Simulation summary

* orthorhombic GeSiO4 (C2221), point defect N(O) (site 2 of 2), 1 in 16: RPBE net spin moment of the cell 1 μB, largest spin moment on one atom 0.298 μB
* Ag8SO3 (F-43m): PBE (remark: doubtful: the cell and its end members may not have kept one structure) energy of mixing from Ag2O and Ag2S in the Pn-3m structure 23.61 meV/atom
* cubic ZrPtSi (F-43m), point defect Li(i)^0, 24-atom cell: PBEsol (remark: doubtful) net spin moment of the cell 0.335 μB, largest spin moment on one atom 0.015 μB
* Ti4NbN5 (Immm), (001) surface, 22.6 Å film: PBEsol work function 3.08 eV